We ran r2SCAN+rVV10 on tricarbonyl(trimethylenemethane)ruthenium adsorbed on a full inhibitor layer of tris(dimethylamino)(methyl)silane (bound by SiMe(NMe2)3 + H* → SiC5H15N2* + C2H7N; 1.4 per nm²) on a-SiO2 slab with 4.1 surface OH per nm² (1.45 nm² cell) (remark: one patch of a glass that a learned potential made; the slab has a lower form) and found that its d(H_ads–Si_surf), shortest is 2.98 Å, its z-position of the precursor Ru relative to the top heavy atom of the undisturbed layer is 0.8 Å and its Bader net charge of the adsorbate is -0.01 e.

When B2H6 adsorbed on clean p(2×2)-reconstructed Si(100) surface with asymmetric dimers (1.18 nm² cell) is calculated with r2SCAN+rVV10, the d(H_ads–Si_surf), shortest is 1.87 Å and the percentage elongation of the most stretched B-H bond of the adsorbate is 4 %.

When Si2H6 adsorbed on Si0.5Ge0.5(100)-p(2×2) (bare surface, buckled dimers) (1.22 nm² cell) is calculated with r2SCAN+rVV10 (remark: one random arrangement of the alloy), the d(H_ads–Si_surf), shortest is 1.78 Å and the percentage elongation of the most stretched Si-H bond of the adsorbate is 5 %.

We ran r2SCAN+rVV10 on H2 adsorbed on a-Si3N4 (4.3 NH2/nm², 4.3 NH/nm²) after the reaction N-H* + MoCl5 → N-MoCl4* + HCl (1.16 nm² cell) (remark: one patch of a glass that a learned potential made; the precursor's own reaction is doubtful; the slab has a lower form) and found that its d(H_ads–Si_surf), shortest is 3.28 Å and its Bader net charge of the adsorbate is 0.00 e.

We ran r2SCAN+rVV10 on H2 adsorbed on a full inhibitor layer of (diethylamino)trimethylsilane (bound by SiMe3(NEt2) + H* → SiC3H9* + C4H11N; 2.7 per nm²) on a-Al2O3 slab with 7.2 surface OH per nm² (1.11 nm² cell) (remark: one patch of a glass that a learned potential made; the slab has a lower form) and found that its d(H_ads–Si_surf), shortest is 3.21 Å and its Bader net charge of the adsorbate is 0.00 e.